Al<sub>2</sub>Ca<sub>2</sub>S<sub>5</sub> [P-3m1] by DFT (LDA) -> directionally averaged hole effective mass (harmonic mean) 0.685 m0
montroydite (mercuric oxide) [Pnma], -0.8% uniaxial strain along [010] by HSE06+D3(BJ) -> calculated minimum direct band gap 2.667 eV, median optical transition energy 6.855 eV
Ba2Fe2OSe2H2 [I4/mmm] by DFT-PBEsol -> lowest zone-center optical phonon frequency (negative if imaginary) 69.64 cm-1
Li4YSc3Te8 [C2/m] by DFT-HSE06 -> calculated minimum direct band gap 1.276 eV, directionally averaged hole effective mass (harmonic mean) 0.258 m0
Ca<sub>2</sub>Cl<sub>6</sub>Pb [P-31m] by SOGGA11-X -> calculated E<sub>gap</sub> 6.67 eV
F<sub>6</sub>MoSb [P3] by DFT-r2SCAN (remark: not the ground state; doubtful: it includes the strain energy of another functional's geometry) -> heat of formation -2.47 eV atom⁻¹
BiSb<sub>3</sub>Te<sub>6</sub> [C2/c] by DFT-HSE06 (remark: doubtful: it includes the strain energy of another functional's geometry) -> heat of formation 0.04 eV atom⁻¹
C<sub>3</sub>P<sub>2</sub>Ti<sub>5</sub> [R-3m] by PET-OMAD-S (machine-learned potential) -> cell volume per atom 11.7 Å^3/atom
VMo2C2 [R-3m] by optB88-vdW -> DOS near E<sub>F</sub> (about ±0.2 eV) 0.563 states/eV per atom
C<sub>13</sub>H<sub>6</sub>F<sub>4</sub>O<sub>4</sub>Se [P2<sub>1</sub>2<sub>1</sub>2<sub>1</sub>] by DD-RSH-CAM -> calculated E<sub>gap</sub> 5.16 eV
AuNiSb<sub>4</sub> [P4/mmm] by DFT-HSE06 -> calculated E<sub>gap</sub> 0.00 eV
wurtzite CdTe [P63mc], +3.6% shear strain between [11-20] and [1-100] by DFT-r2SCAN -> directionally averaged hole effective mass (harmonic mean) 0.249 m0, strain energy E<sub>s</sub> 1.869 meV atom⁻¹, shearing stress (τ) 0.473 GPa [experimental value: unstrained CdTe (zincblende, F-43m): hole mass 0.66 m_e (77 K)]